DFT results

r²SCANh gives Ta2NaKO6 (space group Fm-3m, cubic) a calculated smallest direct gap of 3.463 eV. hybrid DFT (HSE06) gives LiAlC (space group F-43m) a calculated smallest direct gap of 4.436 eV.